Within SCAN, HfZrNi2Sn2 in No. 160 is found to have a direction-averaged hole mass m_h (harmonic mean) of 0.524 mₑ.
Within rev-vdW-DF2, Sn3GeO4 in No. 12 (under 4.5 GPa) (remark: doubtful) is found to have a direction-averaged hole mass m_h (harmonic mean) of 1.371 mₑ.
Within DFT-PBE, Zn3HgTe4 in No. 186 is found to have a direction-averaged hole mass m_h (harmonic mean) of 0.165 mₑ.
Within DFT-PBEsol, PbSbS2Br in No. 12 (+2% strain applied along the [100] axis) is found to have a direction-averaged hole mass m_h (harmonic mean) of 0.914 mₑ, an E_strained − E_unstrained of 1.327 meV per atom and a uniaxial tensile stress (negative in compression) of 0.776 GPa.
Within PBE+D3(BJ), MgSn5O6 in No. 99 ((001)-plane biaxial strain: +1.5%) is found to have a direction-averaged hole mass m_h (harmonic mean) of 1.476 mₑ, an E_strained − E_unstrained of 3.745 meV per atom and an average in-plane stress (tensile positive) of 2.383 GPa.
Within DFT-r2SCAN, Sc3AlIn2N6 in No. 157 (same cell size and shape as Ga3AlIn2N6) (remark: doubtful) is found to have a direction-averaged hole mass m_h (harmonic mean) of 1.637 mₑ.
ruthenium(VIII) oxide (RuO4) in No. 15 (+1.6% strain applied along the [001] axis) was studied in rev-vdW-DF2 (remark: doubtful), where its direction-averaged hole mass m_h (harmonic mean) equals 4.580 mₑ.
BaAl2HfO6 in No. 155 was studied in DFT-PBE, where its direction-averaged hole mass m_h (harmonic mean) equals 1.075 mₑ.
SnSi3C4 in P-43m (-1% biaxial strain in the (111) plane) was studied in DFT-PBEsol, where its direction-averaged hole mass m_h (harmonic mean) equals 0.592 mₑ, its E_strained − E_unstrained equals 3.736 meV per atom and its average in-plane stress (tensile positive) equals -5.165 GPa.
Cs2LiSbI6 in No. 225 ((001)-plane biaxial strain: -1.5%) was studied in DFT-r2SCAN, where its direction-averaged hole mass m_h (harmonic mean) equals 0.877 mₑ, its E_strained − E_unstrained equals 1.760 meV per atom and its average in-plane stress (tensile positive) equals -0.457 GPa.
Within revPBE, K5PS4Cl2 in No. 38 (remark: doubtful) is found to have a direction-averaged hole mass m_h (harmonic mean) of 2.632 mₑ.
Ga2AlP3 in No. 119 was studied in DFT (LDA), where its direction-averaged hole mass m_h (harmonic mean) equals 0.246 mₑ, its Hill-averaged shear modulus G_H equals 53.70 GPa, its VRH Young's modulus equals 134.3 GPa, its C11 equals 171.3 GPa and its C12 equals 33.28 GPa.
Within DFT-PBE, MgAl2ZrO6 in No. 123 (remark: doubtful) is found to have a direction-averaged hole mass m_h (harmonic mean) of 1.718 mₑ.
Ge6STe5 in No. 1 ((001)-plane biaxial strain: +0.5%) was studied in PW91, where its direction-averaged hole mass m_h (harmonic mean) equals 0.168 mₑ.
MgZnO2 in No. 115 ((110)-plane biaxial strain: -2.4%) was studied in WC, where its direction-averaged hole mass m_h (harmonic mean) equals 0.755 mₑ.
Al2SeS in No. 160 was studied in PBE+D3(BJ), where its direction-averaged hole mass m_h (harmonic mean) equals 0.510 mₑ.
Mg2Zn3O5 in No. 44 ((001)-plane biaxial strain: -1%) was studied in DFT-PBEsol, where its direction-averaged hole mass m_h (harmonic mean) equals 1.163 mₑ, its E_strained − E_unstrained equals 0.815 meV per atom and its average in-plane stress (tensile positive) equals -1.032 GPa.
Pb2ZrSnO6 in No. 38 was studied in DFT-r2SCAN, where its direction-averaged hole mass m_h (harmonic mean) equals 0.667 mₑ.
Within DFT-PBE, pyrochlore indium germanate ((110)-plane biaxial strain: -0.5%) (remark: doubtful) is found to have a direction-averaged hole mass m_h (harmonic mean) of 1.860 mₑ.
Ga2Cd3SnO8 in Cm was studied in mBJ (remark: doubtful), where its direction-averaged hole mass m_h (harmonic mean) equals 2.267 mₑ.
Within DFT-PBE, silver aluminum disulfide (AgAlS2) in No. 156 is found to have a direction-averaged hole mass m_h (harmonic mean) of 0.773 mₑ.
Within DFT-PBE, Ga3AlO6 in No. 146 ((0001)-plane biaxial strain: +1.5%) is found to have a direction-averaged hole mass m_h (harmonic mean) of 1.727 mₑ, an E_strained − E_unstrained of 5.818 meV per atom and an average in-plane stress (tensile positive) of 6.552 GPa.
An atomically thin sheet of BiSb5Se2Te7 was studied in BLYP, where its direction-averaged hole mass m_h (harmonic mean) equals 0.471 mₑ.
Within DFT-PBEsol, CdZn4S5 in No. 160 is found to have a direction-averaged hole mass m_h (harmonic mean) of 0.511 mₑ.